Relaxed structures from a DFT study of the gas-phase protolysis MoOCl3F + HF → MoOCl2F2 + HCl

They can include metastable forms and fragments. Learned potentials proposed many of the starting structures.

The reactants' complex (3 Cl, 2 F, 1 H, 1 Mo and 1 O atoms, singlet), relaxed in ωB97X-D3(BJ):
8
pbc="F F F"
Mo -0.112 0.012 0.698
Cl -2.139 0.606 -0.114
Cl 0.49 2.182 0.824
Cl -0.399 -2.021 -0.383
F 1.682 -0.411 0.609
O -0.493 -0.358 2.236
F 0.535 0.432 -1.77
H 0.438 -0.441 -2.1
